Computed values

Formula, Symmetry, Case, Functional, Result
MnRhBi3, "C2/m, monoclinic", -, PBEsol, DOS within ~0.4 eV of E_F 0.567 states/eV per atom; spin polarisation in the vicinity of the Fermi level -10.50 %; largest single-site spin moment (m_max) 3.944 Bohr magnetons
ScCu2AlGa2, Cccm, -, PBEsol, heat of formation -0.33 eV/atom
Hf2Nb4CN5, "P3m1, trigonal", "neutral V_N center (site 4 of 5), 48-site supercell", HSEsol, DOS within ~0.4 eV of E_F 0.294 states/eV per atom
LaYSc2Zn2In2, "P-4m2, tetragonal", -, PBEsol+SOC, theoretical energy gap 0.00 eV